cubic GaP in F-43m, coherent twin boundary with (111) as the twin plane, twinned by rotation, not reflection, boundary recurring every 34 Å by HSE06 on r²SCAN geometries (remark: not checked against measurements) => computed band gap without the fault 2.258 eV
cubic InSb in F-43m, coherent twin boundary with (111) as the twin plane, twinned by rotation, not reflection, boundary recurring every 34 Å by HSE06 on r²SCAN geometries (remark: not checked against measurements; the cell has little or no gap) => computed band gap without the fault 0.251 eV
cubic ZnS in F-43m, (111) intrinsic stacking fault, 2% biaxial tensile strain in the plane, periodic repeat of 52 Å by HSE06 on r²SCAN geometries (remark: not checked against measurements) => computed band gap without the fault 3.122 eV
hexagonal SiC in P6<sub>3</sub>mc, (0001) 1SSF(4,2), 6H, Zhdanov sequence towards the Si face, 3% out-of-plane compression, work done against this fixed stress included, periodic images of the fault 44 Å apart by HSE06 on r²SCAN geometries (remark: not checked against measurements) => computed band gap without the fault 2.748 eV